{"compound": "hydroxylated α-cristobalite SiO2(101) with 4.9 single silanols per nm²", "system": "reaction O-Mn(C5H5)* + H2 → O-MnH* + CpH (co-reactant's ligand exchange; following O-H* + MnCp2 → O-Mn(C5H5)* + CpH; the grafted Mn is bonded to one O and one OH of the surface), 1.63 nm² supercell", "method": "RPBE//r2SCAN+rVV10", "remark": "r2SCAN+rVV10 missed its lab check on barriers; a lower path may exist; a second program differs on some of this step's energies; the reference surface isn't in its lowest form; the reference surface relaxed to a lower form", "transition-state energy relative to the adsorbed state [eV]": 1.01, "transition state energy with respect to the isolated reactants [eV]": 1.09, "barrier for the back reaction of the adsorbed products [eV]": 0.58, "ΔE‡_overall, largest rise from any state to a subsequent one, desorption step included [eV]": 1.09}